A (101)-oriented slab of GaRuSr (about 8 Å thick, orientation given in the ordered crystal's axes, with aluminum in place of the outermost gallium) was studied in GGA-PBEsol, where its mean distance to the nearest neighbour equals 2.614 Å, its height between the outermost atoms equals 6.605 Å and its distance from a replaced site to the nearest atom of the rest of the film equals 2.454 Å.
Within r2SCAN meta-GGA, the orthorhombic SnPd7P2 (110) surface in Fmmm, No. 69 (t_film = 5.9 Å) is found to have a mean distance to the nearest neighbour of 2.447 Å, a distance between the film's outermost nuclei of 3.980 Å and a shortest distance between two atoms of 2.323 Å.
Within r2SCAN meta-GGA, the rhombohedral Cu2RhBa (11-20) surface in R3m, No. 160 (t_film = 8.6 Å) is found to have a mean distance to the nearest neighbour of 2.547 Å, a distance between the film's outermost nuclei of 7.252 Å and a shortest distance between two atoms of 2.434 Å.
Within r2SCAN meta-GGA, the orthorhombic SnNi2As (001) surface in Pmmn, No. 59 (t_film = 13.0 Å) is found to have a mean distance to the nearest neighbour of 2.412 Å, a distance between the film's outermost nuclei of 11.83 Å and a shortest distance between two atoms of 2.308 Å.
the tetragonal Pt2Ta (001) surface in I4/mmm, No. 139 (t_film = 8.4 Å) was studied in r2SCAN meta-GGA, where its mean distance to the nearest neighbour equals 2.719 Å, its distance between the film's outermost nuclei equals 6.821 Å and its shortest distance between two atoms equals 2.711 Å.
Within r2SCAN meta-GGA, the tetragonal Ga4Ru5Mn (101) surface in P4/mmm, No. 123 (t_film = 11.7 Å) (remark: doubtful) is found to have a mean distance to the nearest neighbour of 2.535 Å, a distance between the film's outermost nuclei of 10.83 Å and a shortest distance between two atoms of 2.484 Å.
Within r2SCAN meta-GGA, the cubic ZnCuAuRh (110) surface in F-43m, No. 216 (t_film = 10.6 Å) is found to have a mean distance to the nearest neighbour of 2.580 Å, a distance between the film's outermost nuclei of 8.745 Å and a shortest distance between two atoms of 2.528 Å.
Within HSE06 hybrid DFT, the cubic InCsBr3 (110) surface in Fm-3m, No. 225 (t_film = 16.1 Å) is found to have a mean distance to the nearest neighbour of 2.941 Å, a distance between the film's outermost nuclei of 15.48 Å and a shortest distance between two atoms of 2.595 Å.
Within r2SCAN meta-GGA, the hexagonal Ga2Ir (10-10) surface in P-62m, No. 189 (t_film = 12.3 Å) is found to have a mean distance to the nearest neighbour of 2.532 Å, a distance between the film's outermost nuclei of 10.66 Å and a shortest distance between two atoms of 2.477 Å.
the orthorhombic GaInAg2Sr (010) surface in Imm2, No. 44 (t_film = 8.9 Å) was studied in r2SCAN meta-GGA, where its mean distance to the nearest neighbour equals 2.767 Å, its distance between the film's outermost nuclei equals 7.383 Å and its shortest distance between two atoms equals 2.558 Å.
Within GGA-PBEsol, the orthorhombic Fe5Si (010) surface in Cmmm, No. 65 (t_film = 11.8 Å) is found to have a mean distance to the nearest neighbour of 2.381 Å, a distance between the film's outermost nuclei of 9.806 Å and a shortest distance between two atoms of 2.370 Å.
Within r2SCAN meta-GGA, the tetragonal Pd4Si (100) surface in P4/nbm, No. 125 (t_film = 11.0 Å) is found to have a mean distance to the nearest neighbour of 2.338 Å, a distance between the film's outermost nuclei of 9.936 Å and a shortest distance between two atoms of 2.258 Å.
The (110) surface of Sr2AuSb in Fm-3m (13.7 Å film) was studied in HSE06 hybrid DFT, where its mean distance to the nearest neighbour equals 3.334 Å, its distance between the film's outermost nuclei equals 11.22 Å and its shortest distance between two atoms equals 3.267 Å.
the orthorhombic Ca2SrTe3 (001) surface in Immm, No. 71 (t_film = 13.6 Å) was studied in HSE06 hybrid DFT, where its mean distance to the nearest neighbour equals 3.157 Å, its distance between the film's outermost nuclei equals 11.79 Å and its shortest distance between two atoms equals 3.081 Å.
the tetragonal MoGeSi (101) surface in P4/nmm, No. 129 (t_film = 12.4 Å) was studied in r2SCAN meta-GGA, where its mean distance to the nearest neighbour equals 2.527 Å, its distance between the film's outermost nuclei equals 11.12 Å and its shortest distance between two atoms equals 2.427 Å.
Within r2SCAN meta-GGA, the orthorhombic Ag5Pd (100) surface in Cmmm, No. 65 (t_film = 4.0 Å) is found to have a mean distance to the nearest neighbour of 2.770 Å, a distance between the film's outermost nuclei of 2.441 Å and a shortest distance between two atoms of 2.756 Å.
Within GGA-PBEsol, a (101)-oriented slab of Ga2ZrSc2 (about 12 Å thick, orientation given in the ordered crystal's axes, with tin in place of the outermost gallium) is found to have a mean distance to the nearest neighbour of 2.757 Å, a height between the outermost atoms of 11.46 Å and a distance from a replaced site to the nearest atom of the rest of the film of 2.692 Å.
Within r2SCAN meta-GGA, the (110) surface of PtAgCu2 in P4/mmm (3.9 Å film) is found to have a mean distance to the nearest neighbour of 2.560 Å, a distance between the film's outermost nuclei of 2.067 Å and a shortest distance between two atoms of 2.516 Å.
the tetragonal Al5Rh4Ru (101) surface in P4/mmm, No. 123 (t_film = 5.8 Å) was studied in r2SCAN meta-GGA, where its mean distance to the nearest neighbour equals 2.438 Å, its distance between the film's outermost nuclei equals 5.177 Å and its shortest distance between two atoms equals 2.419 Å.
the monoclinic iridium monosilicide (100) surface in P21/c, No. 14 (t_film = 16.8 Å) was studied in r2SCAN meta-GGA, where its mean distance to the nearest neighbour equals 2.402 Å, its distance between the film's outermost nuclei equals 14.99 Å and its shortest distance between two atoms equals 2.396 Å.
Within r2SCAN meta-GGA, the tetragonal GaPt3 (101) surface in I4/mcm, No. 140 (t_film = 9.0 Å) is found to have a mean distance to the nearest neighbour of 2.560 Å, a distance between the film's outermost nuclei of 7.018 Å and a shortest distance between two atoms of 2.503 Å.
The (001) facet of tetragonal potassium tetrafluoronickelate(II) in I4/mmm, No. 139 (t_film = 6.5 Å) was studied in HSE06 hybrid DFT (remark: not the ground state), where its mean distance to the nearest neighbour equals 2.226 Å, its distance between the film's outermost nuclei equals 3.997 Å and its shortest distance between two atoms equals 1.999 Å.
Within r2SCAN meta-GGA, the tetragonal Ni2RuW (100) surface in I-4m2, No. 119 (t_film = 3.7 Å) is found to have a mean distance to the nearest neighbour of 2.447 Å, a distance between the film's outermost nuclei of 2.038 Å and a shortest distance between two atoms of 2.428 Å.
Within r2SCAN meta-GGA, the tetragonal Ir2TaTi (110) surface in P4/mmm, No. 123 (t_film = 6.1 Å) is found to have a mean distance to the nearest neighbour of 2.652 Å, a distance between the film's outermost nuclei of 4.521 Å and a shortest distance between two atoms of 2.577 Å.
Within HSE06 hybrid DFT, the orthorhombic CdBaO2 (001) surface in Pnma, No. 62 (t_film = 11.9 Å) is found to have a mean distance to the nearest neighbour of 2.275 Å, a distance between the film's outermost nuclei of 10.85 Å and a shortest distance between two atoms of 2.082 Å.
The (11-20) surface of Ag3Al4 in R-3m (4.4 Å film) was studied in r2SCAN meta-GGA (remark: doubtful: the cells may differ in a second way, such as a distortion that only some of them made, so their differences needn't come from the stated change), where its mean distance to the nearest neighbour equals 2.589 Å and its shortest distance between two atoms equals 2.573 Å.
Within GGA-PBEsol, a (010)-oriented slab of NiIrO4 (t_film ≈ 12 Å, surface ∥ parent {110}_tet, S replacing the outermost O) is found to have a mean distance to the nearest neighbour of 1.924 Å, a height between the outermost atoms of 12.95 Å and a distance from a replaced site to the nearest atom of the rest of the film of 2.247 Å.
the tetragonal ZrCaP (100) surface in P4/nmm, No. 129 (t_film = 14.4 Å) was studied in r2SCAN meta-GGA, where its mean distance to the nearest neighbour equals 2.843 Å, its distance between the film's outermost nuclei equals 12.63 Å and its shortest distance between two atoms equals 2.658 Å.
the orthorhombic ordered AgCl0.5Br0.5 (100) surface in Fmm2, No. 42 (t_film = 5.6 Å) was studied in HSE06 hybrid DFT, where its mean distance to the nearest neighbour equals 2.571 Å, its distance between the film's outermost nuclei equals 3.891 Å and its shortest distance between two atoms equals 2.450 Å.
the monoclinic GaZn8Ag2 (001) surface in C2/m, No. 12 (t_film = 19.0 Å) was studied in r2SCAN meta-GGA, where its mean distance to the nearest neighbour equals 2.622 Å, its distance between the film's outermost nuclei equals 17.94 Å and its shortest distance between two atoms equals 2.550 Å.
Within r2SCAN meta-GGA, the tetragonal ZnCo2Si (110) surface in P4/mmm, No. 123 (t_film = 15.2 Å) is found to have a mean distance to the nearest neighbour of 2.348 Å, a distance between the film's outermost nuclei of 13.64 Å and a shortest distance between two atoms of 2.251 Å.
The (0001) surface of AgAl in P63/m (9.4 Å film) was studied in r2SCAN meta-GGA (remark: doubtful: the k-mesh, or the interpolation on it, may be too coarse), where its mean distance to the nearest neighbour equals 2.650 Å and its shortest distance between two atoms equals 2.645 Å.